SnHfSe4, freestanding sheet, uniaxial ε = -1% along the shortest lattice translation / DFT-PBE / density of states within about 0.2 eV of the Fermi energy 0.191 states/eV per atom / 2D uniaxial stress σ (positive in tension) -0.631 N/m